Task: estimate the r2SCAN result for L12 Ni3Sn (Pm-3m) (+1.6% [001] uniaxial strain).
Answer: density 9.706 g cm⁻³, ⟨dNN⟩ 2.594 Å, shortest Ni–X distance (X in the first shell) 2.594 Å, maximum distance from Ni to its first-shell neighbors 2.622 Å and mean ε_trans -0.530 %

Task: estimate the HSE06 result for FeB2O4 (C2/c) (remark: not the ground state).
Answer: density 4.151 g cm⁻³, ⟨dNN⟩ 1.554 Å, unit cell dimension a 9.495 Å, cell length b 5.656 Å, lattice parameter c 4.426 Å and interaxial angle β in the conventional cell 107.7 deg

Task: estimate the r2SCAN result for Mo3AsP2 (P-62c).
Answer: density 7.836 g cm⁻³, ⟨dNN⟩ 2.469 Å, unit cell dimension a 5.676 Å, lattice parameter c 6.452 Å, average nearest-neighbor distance around P (CN = 6) 2.478 Å and average nearest-neighbor distance around As (CN = 6) 2.504 Å

Task: estimate the r2SCAN result for Mg4SiGeO8 (P3m1).
Answer: density 3.611 g cm⁻³, ⟨dNN⟩ 1.802 Å, unit cell dimension a 5.968 Å, lattice parameter c 4.858 Å, average nearest-neighbor distance around Si (CN = 4) 1.646 Å and average nearest-neighbor distance around Ge (CN = 4) 1.765 Å

Task: estimate the r2SCAN result for In4Al3As2P5 (R3m).
Answer: density 4.150 g cm⁻³, ⟨dNN⟩ 2.471 Å, unit cell dimension a 4.083 Å, lattice parameter c 70.27 Å and average distance from the P site to its 4 nearest neighbors 2.494 Å

Task: estimate the r2SCAN result for CoCuW2P4 (P-3m1).
Answer: density 9.286 g cm⁻³, ⟨dNN⟩ 2.357 Å, unit cell dimension a 3.349 Å, lattice parameter c 11.31 Å and average distance from the Cu site to its 6 nearest neighbors 2.402 Å

Q: What does r²SCAN+D3(BJ) give for VZr2Se6 (P-31m)?
A: The density is 5.486 g cm⁻³, the ⟨dNN⟩ is 2.585 Å, the unit cell dimension a is 6.370 Å, the lattice parameter c is 6.092 Å and the average nearest-neighbor distance around Se (CN = 3) is 2.632 Å.

Q: What does PBEsol give for KGeH3 (R3m)?
A: The density is 2.408 g cm⁻³, the ⟨dNN⟩ is 1.902 Å, the unit cell dimension a is 6.278 Å, the lattice parameter c is 6.953 Å and the average distance from the K site to its 12 nearest neighbors is 3.098 Å.